formula; space group; case; method; remark; result
one Mg adatom at the A step of Hf(0001), the step with a square microfacet; -; -; DFT (PBEsol); the same calculation in r2SCAN+rVV10 missed its lab check on metal adatoms; Ead at the lower side of the step edge (isolated-atom reference, negative = stable) -2.372 eV
O vacancy near an interface of the Hf₀.₅Zr₀.₅O₂/SiO₂/Si(001) stack; -; interface 4 (bottom Si(001) face against a-SiO₂), d = 2.6 Å into the SiO₂, site bonded to 2 Si atoms; TASK; "one site in one model; includes a wider rearrangement of the stack; not converged with the cell's size; the same calculation in HSE06 missed its lab check"; (+2/0) charge transition level above the Si VBM 0.05 eV
amorphous GeSe; -; reaction Ge-Ge + CH3OH → Ge-OCH3 + H-Ge of one molecule with one Ge-Ge bond, at the bond with the lowest transition state found; PBE0-D3(BJ) on r2SCAN+rVV10 geometries; "barely checked against measurements; a learned potential made the glass; probably about 0.2 eV too low, to judge by coupled cluster on molecules; a higher saddle may lie on the way"; transition-state energy above the molecule's lowest state beside the bond 0.58 eV
Si vacancy near the interface of a HfO₂/SiO₂ stack on Si(110); -; 4.4 Å into the Si from interface 4, the lower (110) face of Si against SiO2, at a site bonded to 4 Si, Fermi level at the VBM of Si, against Si; HSE06 hybrid DFT; "one site in one model; not checked against measurements"; "defect formation energy in charge state +2 4.21 eV; defect formation energy in charge state +1 3.83 eV; defect formation energy in charge state -1 4.63 eV; defect formation energy in charge state -2 5.69 eV"
wurtzite GaN co-doped with Sr (8.33% of cation sites) and Sn (8.33% of cation sites); -; stress-free, Ga₄₀Sr₄Sn₄N₄₈ SQS supercell, one configuration; DFT-LDA; not checked against measurements; electromechanical coupling coefficient k_t² 1.9 %
diamond-cubic Ge; Fd-3m; Sn on Ge's site next to interstitial H, at the measured lattice, charge 0, spin 1/2, about C3v symmetry, nucleus: Ge with 4 Ge at 2.45 to 2.46 Å, 9.14 Å from the atom with the most spin, mean of 3 alike; DD-PBE0 on HSE06 geometries; "this charge is never the stable one; sensitive to the k-mesh; the isotropic part lacks core polarization"; "isotropic ⁷³Ge hyperfine constant -3.28 MHz; ⁷³Ge axial hyperfine parameter b (defined by A∥ = a + 2b) -0.42 MHz"
ZnSe (F-43m) with I on 1.56% of the Se sites (3.4×10²⁰ cm⁻³); -; periodic array of neutral dopants, at the undoped r2SCAN lattice, no spin-orbit coupling; r2SCAN meta-GGA; the same calculation in HSE06 missed its lab check; "Fermi energy referenced to the VBM 2.727 eV; blue shift of the absorption edge 0.953 eV; electron conductivity effective mass 0.302 m0; unscreened free-carrier plasma energy 1.25 eV"
InGaZnO₄ (amorphous, quench rate = 3 K/ps); -; "O atom (bonded to 1 In, 1 Ga and 1 Zn; to 2 In, 1 Ga and 1 Zn without the defect; 2.83 Å from the defect) at an O vacancy (charge 0; the missing O was bonded to 1 In, 1 Ga and 1 Zn; nearest metals Zn at 1.5 Å, In at 1.6 Å, Ga at 2.6 Å, Ga at 3.3 Å and In at 3.7 Å)"; r2SCAN meta-GGA; "such values missed their lab check; a learned potential made the glass"; "electric quadrupole coupling constant C_Q of the O-17 nucleus 4.47 MHz; η (EFG) 0.85"
WC; P-6m2; Hf migration by the vacancy mechanism, on W's site, paired with a vacancy of W; r2SCAN meta-GGA; -; "Bader charge on Hf in the most stable configuration 1.93 e; local magnetic moment on Hf in the most stable configuration 0 Bohr magnetons; relaxation volume Ω_rel of the lowest-energy state 1.9 Å³; shortest Hf-C distance in the lowest-energy state 2.22 Å; shortest Hf-W distance in the lowest-energy state 2.84 Å"
TiSi; Pnma; Y migration by the vacancy mechanism, on Ti's site, paired with a vacancy of Ti, axes b < c < a; r2SCAN meta-GGA; -; "Bader charge on Y in the most stable configuration 1.43 e; local magnetic moment on Y in the most stable configuration 0 Bohr magnetons; relaxation volume Ω_rel of the lowest-energy state 11.6 Å³; shortest Y-Si distance in the lowest-energy state 2.66 Å; shortest Y-Ti distance in the lowest-energy state 3.22 Å"
tetragonal IrO₂ (iridium oxide); #136; rutile-type, (010)[001] shear, all other stress components relaxed; r2SCAN meta-GGA; run without spin, though a magnetic state lies lower at the highest stress; "shear stress based on instantaneous area at a shear strain γ of 1.4% 1.64 GPa; shear stress based on instantaneous area at a shear strain γ of 3.5% 4.11 GPa; shear stress based on instantaneous area at a shear strain γ of 7% 8.23 GPa; shear stress based on instantaneous area at a shear strain γ of 10.5% 12.4 GPa; shear stress based on instantaneous area at a shear strain γ of 14% 16.6 GPa; shear stress based on instantaneous area at a shear strain γ of 17.5% 20.7 GPa"
O interstitial in amorphous Ga-Zn-O (Ga:Zn = 5:1); -; site hosting a peroxide (O₂²⁻) unit at defect charge 0, one O lying 1.92 and 2.02 Å from two Ga atoms, the other 1.99 Å from Zn and 2.05 Å from Ga; r2SCAN meta-GGA; "a learned potential made the glass; not checked against measurements, and a related check on crystals missed; one site in one model"; (0/2-) transition level above the valence band 0.60 eV
cubic BN; -; chromium substituting for boron, charge -1, spin 2, about Cs symmetry, nucleus: N with 3 B at 1.49 to 1.51 Å and 1 Cr at 1.86 Å, 1.86 Å from the atom with the most spin, mean of 2 alike; r2SCAN on HSE06 geometries; -; "¹⁴N nuclear quadrupole coupling constant -2.78 MHz; N↑ − N↓ in the atom's Voronoi cell 0.074 electrons"
vacant O site in amorphous In₂O₃; -; independent structural model 1 with 180 atoms; HISS + transition-state theory with r2SCAN prefactors; "a learned potential made the glass; not checked against measurements; corrected for the glass's own relaxation; a lower path may be missing"; "Ea(D) of the defect (q = +2, 100–400 °C) 1.14 eV; base-10 logarithm of the diffusivity prefactor D0 in cm²/s in the +2 charge state, 100–400 °C -0.8"
the gas-phase abstraction Al(CH3CH(CH3)O)(CH3)2 + NH2 → Al(CH3C(CH3)O)(CH3)2 + NH3; -; -; ωB97M-V//ωB97X-D3(BJ); -; "ΔH_rxn at 298 K -61.5 kJ/mol; ΔG_rxn (100 °C, 1 bar) -63.0 kJ/mol; ΔG_rxn (200 °C, 1 bar) -63.5 kJ/mol; ΔG_rxn (300 °C, 1 bar) -64.1 kJ/mol; ΔG_rxn (400 °C, 1 bar) -64.6 kJ/mol"
the gas-phase protolysis MoO2F2 + HN(CH3)2 → MoO2(N(CH3)2)F + HF; -; -; PBE0-D3(BJ)//ωB97X-D3(BJ); the same calculation in ωB97M-V missed its lab check on activation energies; ΔH‡ (298 K, singlet path, vs. separated reactants) 15.4 kJ/mol
monoclinic ZrO₂(001) after fluorination, with 7.5 bridging F per nm²; -; recoil ejection of O from the surface, O atom 1.75 Å below the topmost atom, with 3 O-Zr bonds to the surface, 12.27 eV recoil along the outward surface normal, 1.07 nm² cell, 0 K, single trajectory; r2SCAN molecular dynamics; -; "PE gain (t = 43.21 fs) 9.51 eV; PE gain (t = 55.35 fs) 10.22 eV; PE gain (t = 67.43 fs) 10.63 eV; PE gain (t = 84.11 fs) 10.88 eV"
hydroxylated (001)-oriented monoclinic HfO₂ surface with 7.6 × 10¹⁴ bridging OH/cm²; -; "band of the O-H stretch of hydrogen-bonded OH bonded to two Hf (the higher in wavenumber of 2 such; one mode per cell) at the reacting site after the step O-H* + O-HfCl3* → (O)2HfCl2* + HCl (earlier: HfCl4 binds at O-H and loses Cl as HCl; one surface proton had also moved), in-plane cell area of 1.1 nm²"; r2SCAN+rVV10; "such values missed their lab check in r2SCAN+rVV10; the product may have lower forms; rough for a hydrogen-bonded group"; anharmonic vibrational frequency in the Morse approximation 3108 cm⁻¹
H₃PO₄-induced Si–C bond scission in Si(OSiH₃)₂(OH)–CH₃ (low-k OSG cluster model) in water; -; 3 additional explicit water molecules, 1 M etchant, associative pathway, not the lowest path found; ωB97M-V/SMD//B3LYP-D4; this method missed its lab check; largest free energy barrier at 25 °C measured from the reactants or any preceding minimum 194.1 kJ/mol
free-standing ZrO₂ slab (parent phase: polar orthorhombic Pca21, orientation: (111), cation layers: 6); -; polar c axis, 1 OH⁻ and 1 H⁺ on the positive and negative faces respectively, doping 2 La_Zr and 1 O vacancy per 46 Å², dopants at the positive-face surface cation layer; r2SCAN on r2SCAN+rVV10 geometries; not checked against measurements; solution energy E_sol of La from hexagonal La₂O₃, with release of monoclinic ZrO₂ -1.004 eV per La
2H-MoTe₂ (space group P63/mmc) with Ge replacing 2.08% of the Te atoms (5.4×10²⁰ cm⁻³); -; ordered uncharged dopants in a bulk layered crystal, r2SCAN+rVV10-optimized lattice of the undoped material, spin-orbit effects ignored; TASK on r2SCAN+rVV10 geometries; not checked against measurements; "energy shift on doping of the lowest component of the split conduction band minimum -0.031 eV; CB-edge spectral weight in the lowest split level 69 %; conduction band edge shift ΔEc on doping (second-lowest split level) 0.033 eV; spectral weight of the second-lowest sublevel of the split CBM 17 %"
free-standing Hf₀.₅Zr₀.₅O₂ slab (parent phase: polar orthorhombic Pca21, orientation: (111), cation layers: 6); -; polar axis c, Hf and Zr in alternate planes, with 1 × (OH⁻ added on the positive face and H⁺ added on the negative face), doped with 2 La for Hf and 1 O vacancy per 45 Å² cell, dopants in the outermost cation layer at the polarization's positive face; LDA on r2SCAN+rVV10 geometries; "the same calculation in r2SCAN+rVV10 missed its lab check; the doped film is only metastable with the dopants in the middle"; energy change on moving La from the middle of the film to the given site (negative if favorable) -1.351 eV per La
HfSiO4; I41/amd; Si on Hf's site next to a vacancy of O, charge 0, atom: Si with 5 O at 1.71 to 1.92 Å and 1 Si at 2.54 Å, part of the defect; r2SCAN meta-GGA; -; "ground-state Bader charge of Si 3.18 e; Bader charge difference Δq of Si (defective minus pristine crystal) -0.01 e"
4H-SiC; #186; nitrogen substituting for carbon complexed with the nitrogen interstitial, at a cubic (k) C lattice site, total spin moment 0 μB in the +2 charge state and 1 μB in the +1 charge state; DD-r2SCAN; the pair isn't bound at some charges; "(2+/1+) double donor level above the valence band 0.48 eV; (2+/1+) double donor level below the conduction band 3.02 eV"
dissociative electron ionisation of an isolated WCl₅(NiPr₂) molecule into WCl₄(NiPr₂)⁺, atomic chlorine and 2 outgoing electrons; -; -; ωB97M-V//ωB97X-D3(BJ); not checked against measurements; thermodynamic energy threshold E_thr at 0 K 9.34 eV
adsorbed CH₃CHOH on Ir(111) with preadsorbed Cl at 7.8 atoms/nm²; -; in-plane cell area 1.03 nm²; optB88-vdW//rev-vdW-DF2; "the same calculation in rev-vdW-DF2 missed its lab check on clean surfaces; the search may have missed a lower arrangement of the layer"; "formation energy w.r.t. CH₄(g) + H₂O(g) + H₂(g) 1.82 eV; adsorption energy penalty vs. the clean surface (positive = weaker binding) 0.71 eV"
α-cristobalite SiO₂(101) surface with 4.9 single silanol groups per nm²; -; "Si atom (in C2H9N2Si; bonded to H and 2 N, and to O of the surface) of the adsorbed product of the step O-SiH(NMe2)2* + NH3 → O-SiH(NH2)(NMe2)* + HNMe2 (earlier: SiH(NMe2)3 binds at O-H and loses NMe2 as HNMe2), coverage 0.61 × 10¹⁴ cm⁻²"; HSE06 ΔSCF on r2SCAN+rVV10 geometries; "its lab check passed, but had no case like this; the product may have lower forms"; "Si 2p3/2 binding energy (referenced to the vacuum level of the adsorbate-free surface, calibrated to one measured line) 107.63 eV; Si 2p3/2 chemical shift referenced to the substrate's own Si 2p3/2 line -1.07 eV"
reaction SiH₃N(CH₃)₂* → N(CH₃)₂* + SiH₃* on Ni/Si-terminated NiSi(111) precovered with 8.6 CO per nm²; -; in-plane cell area 1.16 nm²; harmonic transition-state theory on optB88-vdW//rev-vdW-DF2; "the same calculation in rev-vdW-DF2 missed its lab check on clean surfaces' barriers; the surface itself rearranges; the layer rearranges into a higher form than its reference, and a lower one may exist; only an estimate, as no saddle converged; may be too fast, as any rise to the separated fragments isn't counted"; "lg(k_fwd/s⁻¹) at 200 °C -18.0; lg(k_fwd/s⁻¹) at 300 °C -13.2; lg(k_fwd/s⁻¹) at 400 °C -9.8; log10 of the reactive sticking coefficient at 300 °C, neglecting site blocking by the layer -24.6"
a shorted capacitor of polar (Pca21) ZrO2 (001) between Ti-ended TiN(111) electrodes; -; 8 cation planes thick, rock-salt TiN strained to fit the film, abrupt single-domain model, polarization counted from cubic fluorite, with 1/2 O removed and 1/2 F added for each outermost cation at its top interface, polarized away from the top interface, at the interface that the polarization points away from; r2SCAN+rVV10; not checked against measurements; "d(outermost film cations–first electrode plane) 2.87 Å; intralayer buckling of the electrode's 1st layer 0.12 Å; electrode Bader charge (half nearest the interface) 4.40 e/nm²; mean Bader charge on the outermost fluorine atoms of the film -0.85 e; mean Bader charge on the outermost oxygen atoms of the film -1.41 e; maximum F–cation rumpling at the film's termination (positive for F outward) 1.49 Å"
Al2O3 on GaN(0001); -; "O atom (bonded to 1 H at 0.97 Å and 2 Al at 1.81 to 1.89 Å; bonded to the added H; 3.1 Å into the amorphous Al2O3 from the interface at the Ga face (0001) of GaN) at an O vacancy with added H (charge +3; 2.7 Å into the amorphous Al2O3 from the interface at the Ga face (0001) of GaN) in a stack"; HSE06 ΔSCF; "atoms' shifts narrowly missed their lab check; one small model of the interface; the glass has partly ordered; includes a wider rearrangement of the stack; atoms move off their sites; the passivant doesn't stay bonded at the defect"; ΔEB(O 1s) relative to the same atom in the defect-free system 3.97 eV
amorphous AlOF; -; ligand transfer F* + AlH(CH3)2 → H* + AlF(CH3)2, which hands H to a top Al atom (originally bonded to 4 F and 2 O), 1.39 nm² cell; ωB97M-V//r2SCAN+rVV10; "r2SCAN+rVV10 missed its lab check on barriers; a higher saddle may lie on the way; a lower path may exist; one site of one small amorphous model; the barrier may be largely the molecule's release from another site; the saddle may be that of another motion; the starting site has a lower form"; "forward activation barrier starting from the adsorbed reactant 1.60 eV; transition state energy with respect to the separated reactants -0.31 eV; backward barrier from the adsorbed product state 1.30 eV"
amorphous mixed oxide of indium, gallium and zinc in the atomic proportions 1:2:1; -; "Ga atom (neighbours O at 1.93, 1.94, 1.95 and 2.14 Å; H at 1.59 Å; nearest metal Zn at 2.88 Å; 1.59 Å from the defect) at an O vacancy holding one H (charge -1; as H on metal; the missing O was bonded to 1 In, 1 Ga and 1 Zn; nearest metals In at 1.6 Å, Zn at 1.9 Å, Ga at 2.1 Å, Ga at 3.1 Å and Ga at 3.3 Å)"; LAK on r2SCAN geometries; "such values missed their lab check; a learned potential made the glass; it may ionize in a larger cell; metals trap two of the electrons, and in HSE06 such forms are almost never as stable as charge +1; includes a lasting rearrangement of the glass"; "⁷¹Ga quadrupolar coupling constant C_Q -12.0 MHz; η (EFG) 0.72"